Computed values

Ruddlesden-Popper Sr3Ti2O7 with 2 Hf for Ti in 2 formula units, lowest arrangement found, stress-free, space group Cc, the ideal Ruddlesden-Popper cell's axes a ≤ b, single domain at 0 K and fixed strain; r²SCAN+rVV10 with PBEsol's Born charges and ε∞ (remark: this method missed its lab check; the cell is polar, so this may be a frozen ferroelectric's response); lowest eigenvalue of ε(0): 19.6; intermediate principal static dielectric constant: 65.3; largest principal zero-frequency dielectric constant: 90.1
rutile modification of TiO2, (001) film at +1% biaxial strain, space group I212121, the ideal rutile cell's axes a ≤ b, single domain at 0 K and fixed strain; GGA-PBEsol (remark: the same calculation in r2SCAN+rVV10 missed its lab check; its symmetry isn't settled; undoped rutile TiO2 comes out much too soft); lowest eigenvalue of ε(0): 181; intermediate principal static dielectric constant: 189; largest principal zero-frequency dielectric constant: 520